tetragonal BaSrBiSb5 in P4/mmm | DFT-PBE | formation energy -0.49 eV per atom
rhombohedral BN, two-dimensional (2D) nanosheet, 1-layer slab | rSCAN (remark: doubtful: it includes the strain energy of another functional's geometry) | formation energy -1.38 eV per atom
monoclinic ordered Sc0.75Al0.25N in C2/m | DFT-PBEsol | formation energy -1.83 eV per atom
alpha-SnSe in Pnma | DFT-PBE (remark: doubtful: it includes the strain energy of another functional's geometry) | formation energy -0.42 eV per atom [measured: formation enthalpy = -88.7 kJ/mol (298.15 K)]